{"formula": "chalcopyrite magnesium silicon diphosphide", "xc": "r2SCAN+rVV10", "bulk modulus [GPa]": 80}
{"formula": "Cs4Hg3ZnIn2Ga2Te12", "sg": "C2/c", "xc": "r2SCAN", "bulk modulus [GPa]": 21}
{"formula": "silver metatitanate", "sg": "P6_3", "xc": "r2SCAN+U", "bulk modulus [GPa]": 122}
{"formula": "BeCoCr4O8", "sg": "F-43m", "xc": "r2SCAN+U", "bulk modulus [GPa]": 200}
{"formula": "LiW3O5N", "sg": "Cmc2_1", "xc": "r2SCAN+U", "bulk modulus [GPa]": 106}
{"formula": "Tb2Fe17C", "sg": "C2/m", "xc": "r2SCAN", "bulk modulus [GPa]": 145}
{"formula": "Cu3In", "sg": "I4/mmm", "xc": "r2SCAN+rVV10", "bulk modulus [GPa]": 135}
{"formula": "HfCu4Si2", "sg": "P4_2/mnm", "xc": "r2SCAN", "bulk modulus [GPa]": 162}
{"formula": "Ba3Sn2O5S2", "sg": "I4/mmm", "xc": "r2SCAN+rVV10", "bulk modulus [GPa]": 90}
{"formula": "rhombohedral NdOF", "sg": "R-3m", "xc": "r2SCAN+rVV10", "bulk modulus [GPa]": 138}
{"formula": "LiTl2IrO6", "sg": "P2_1/c", "xc": "r2SCAN", "bulk modulus [GPa]": 91}
{"formula": "Zn4BiSb7", "sg": "P21", "xc": "r2SCAN+rVV10", "bulk modulus [GPa]": 46}
{"formula": "BaLaNiNbO6", "sg": "P21/m", "xc": "r2SCAN+U", "bulk modulus [GPa]": 133}
{"formula": "YBeSi", "sg": "P63/mmc", "xc": "PBEsol", "bulk modulus [GPa]": 101}
{"formula": "SnGeTe2", "sg": "R3m", "xc": "r2SCAN+rVV10", "bulk modulus [GPa]": 36}
{"formula": "Hf4C2NCl2", "sg": "P-3m1", "xc": "r2SCAN+D4", "bulk modulus [GPa]": 79}